Computed values

| formula | space group | case | method | result |
|---|---|---|---|---|
| Zn4Se3Te | P3m1 | - | PET-MAD-S 1.6 (machine-learned potential) | lowest zone-center optical phonon frequency (negative if imaginary) 40.68 cm^-1; isotropic average of the lattice thermal conductivity tensor at 300 K 12.76 W m⁻¹ K⁻¹; lattice contribution to the thermal conductivity normal to the c axis at 300 K 13.71 W m⁻¹ K⁻¹; c-axis lattice thermal conductivity at 300 K 10.86 W m⁻¹ K⁻¹; isotopically pure lattice thermal conductivity κ_pure at 300 K, averaged over x, y and z 13.43 W m⁻¹ K⁻¹ |
| NbW | #227 | ε = -3% along [001], all other strain components zero | PET-OMat-S (machine-learned potential) | lowest zone-center optical phonon frequency (negative if imaginary) 168.3 cm^-1 |
| Ag₃Al | #65 | - | optPBE-vdW | lowest zone-center optical phonon frequency (negative if imaginary) 21.86 cm^-1 |
| Hf3Sb | Pm-3m | - | DFT (PBEsol) | lowest zone-center optical phonon frequency (negative if imaginary) 127.9 cm^-1 |
| NaRbK₂OI₂ | #107 | - | r2SCAN+D3(BJ) | lowest zone-center optical phonon frequency (negative if imaginary) 25.86 cm^-1; mean electronic dielectric constant ε∞ 2.903; mean long-wavelength refractive index 1.704 |
| Sc3AlN4 | I4/mmm | at 5 GPa | DFT (PBEsol) | lowest zone-center optical phonon frequency (negative if imaginary) 139.0 cm^-1 |
| CdSnSiO₅ | #15 | at 8 GPa | MACE-MPA-0 (machine-learned potential) | lowest zone-center optical phonon frequency (negative if imaginary) 18.31 cm^-1 |
| Rb₂MgThSe₄ | #10 | - | r2SCAN meta-GGA | lowest zone-center optical phonon frequency (negative if imaginary) 53.95 cm^-1; mean electronic dielectric constant ε∞ 4.785; mean long-wavelength refractive index 2.187 |
| L12 TaRh₃ | #221 | +1.2% uniaxial deformation along [001] | HSE06 hybrid DFT | lowest zone-center optical phonon frequency (negative if imaginary) 120.8 cm^-1 |
| Cs₂NaInH₆ | #225 | at 1.5 GPa | r2SCAN+D3(BJ)-ATM | lowest zone-center optical phonon frequency (negative if imaginary) 83.10 cm^-1; mean electronic dielectric constant ε∞ 3.742; mean long-wavelength refractive index 1.935; double refraction (ne − no) 0.000 |
| MgAs2 | I4122 | - | DFT-LDA | lowest zone-center optical phonon frequency (negative if imaginary) 75.47 cm^-1 |
| LiZn₂AlSe₄ | #121 | - | HSE06 hybrid DFT | lowest zone-center optical phonon frequency (negative if imaginary) 78.54 cm^-1 |
| Sc₂PBi | #194 | (112̄0) in-plane biaxial strain of +1% | PET-OMAD-S (machine-learned potential) | lowest zone-center optical phonon frequency (negative if imaginary) 50.67 cm^-1 |
| ordered BaCaSi₀.₅Ge₀.₅S₄ | #6 | - | r2SCAN meta-GGA | lowest zone-center optical phonon frequency (negative if imaginary) -63.57 cm^-1 |
| 2H beta-gallium(II) selenide | - | - | PET-OMat-S+D3(BJ) (machine-learned potential) | lowest zone-center optical phonon frequency (negative if imaginary) 18.54 cm^-1 |
| Hf₄NbMoC₆ | #12 | - | DFT (PBEsol) | lowest zone-center optical phonon frequency (negative if imaginary) 110.8 cm^-1 |